DFT results

Calculations on Al₃PSb₂ (I-4m2) with GGA-PBE yield an E_form of -0.26 eV per atom.

Calculations on PbHgS₂ (Amm2) with vdW-DF-cx yield an E_form of -0.54 eV per atom.

Calculations on Al₈P₃As₅ (Pm) with MS2 (remark: doubtful: it includes the strain energy of another functional's geometry) yield an E_form of -0.66 eV per atom.

Calculations on WMo₃N₄ (P-6m2) with GGA-PBE yield an E_form of -0.36 eV per atom.

With revPBE, we obtain for Ga8P5As3 (Pm) an E_form of -0.38 eV per atom.

With DFT-LDA, we obtain for Pt2Si (Pnma) (remark: doubtful: it includes the strain energy of another functional's geometry) an E_form of -0.65 eV per atom. Measurements on Pt2Si (I4/mmm) find a formation enthalpy of -213 kJ/mol, or -0.737 eV/atom (298 K).

With PET-OMat-S (machine-learned potential), we obtain for Cu₂PbZrSe₄ (Pm) an E_form of -0.63 eV per atom.

With rSCAN, we obtain for YScInN₃ (C2/m) (C2/m atomic arrangement with 71% mixed pairs) (remark: doubtful: it includes the strain energy of another functional's geometry) an E_form of -1.34 eV per atom.